First-principles data

With PBEsol, we obtain for YZrB$_{4}$ (P6/mmm) a minimum optical phonon frequency ω$_{min}$ at the Γ point (imaginary modes negative) of 196.6 1/cm.
With PBEsol, we obtain for Ti2CuAl3 (P63/mmc) a minimum optical phonon frequency ω$_{min}$ at the Γ point (imaginary modes negative) of 104.7 1/cm.
With PBEsol, we obtain for La2RuAlO6 (R-3) a minimum optical phonon frequency ω$_{min}$ at the Γ point (imaginary modes negative) of 66.46 1/cm.
With PET-MAD-S 1.6+D3(BJ) (machine-learned potential), we obtain for GaVO$_{4}$ (gallium vanadate) (C2/m) a minimum optical phonon frequency ω$_{min}$ at the Γ point (imaginary modes negative) of 87.71 1/cm.
With MACE-MPA-0 (machine-learned potential), we obtain for Ti$_{4}$MoC$_{4}$ (I4/m) a minimum optical phonon frequency ω$_{min}$ at the Γ point (imaginary modes negative) of 155.9 1/cm.
With PBEsol, we obtain for SrIrZnSn (R3m) a minimum optical phonon frequency ω$_{min}$ at the Γ point (imaginary modes negative) of 86.28 1/cm.
Calculations on Ba$_{2}$SrTaO$_{6}$ (C2/m) with SevenNet-0 (machine-learned potential) yield a minimum optical phonon frequency ω$_{min}$ at the Γ point (imaginary modes negative) of 43.14 1/cm.
Calculations on CsGeSbBr$_{6}$ (P312) with r2SCAN yield a minimum optical phonon frequency ω$_{min}$ at the Γ point (imaginary modes negative) of -62.77 1/cm.
Calculations on BaIn3Bi2 (C2/m) with PBEsol yield a minimum optical phonon frequency ω$_{min}$ at the Γ point (imaginary modes negative) of 24.33 1/cm.
Calculations on CsReCl6 (R-3) with PET-OMat-S (machine-learned potential) yield a minimum optical phonon frequency ω$_{min}$ at the Γ point (imaginary modes negative) of 28.53 1/cm.
Calculations on AuInSn (F$\bar{4}$3m) with PBEsol yield a minimum optical phonon frequency ω$_{min}$ at the Γ point (imaginary modes negative) of 114.0 1/cm.
Calculations on MgLa2P2 (P4/mbm) with PBEsol yield a minimum optical phonon frequency ω$_{min}$ at the Γ point (imaginary modes negative) of 82.48 1/cm.
With PBEsol, we obtain for Mg2Au9 (C2/m) a minimum optical phonon frequency ω$_{min}$ at the Γ point (imaginary modes negative) of 54.86 1/cm.
With PET-OMat-S (machine-learned potential), we obtain for Ru$_{2}$Ni (Cmcm) a minimum optical phonon frequency ω$_{min}$ at the Γ point (imaginary modes negative) of 145.6 1/cm.
Calculations on Sc$_{6}$BiSe$_{3}$ (P2$_{1}$/m) with PET-OMat-S (machine-learned potential) yield a minimum optical phonon frequency ω$_{min}$ at the Γ point (imaginary modes negative) of 41.30 1/cm.
Calculations on Ta$_{6}$Co$_{7}$ μ phase with MACE-MPA-0 (machine-learned potential) yield a minimum optical phonon frequency ω$_{min}$ at the Γ point (imaginary modes negative) of 52.48 1/cm.